First-principles data

a-InGaZnO$_4$ (cooling rate 270 K/ps), O atom (bonded to 1 In and 2 Ga; 2.79 Å from the defect) at an O vacancy holding one H (charge +1; as H on metal; the missing O was bonded to 2 In and 1 Ga; nearest metals Ga at 1.9 Å, In at 2.1 Å, In at 2.5 Å, Ga at 3.5 Å and In at 3.5 Å) by HSE06 on r2SCAN geometries (remark: such values missed their lab check; a learned potential made the glass) -> NQCC C_Q for ¹⁷O 6.48 MHz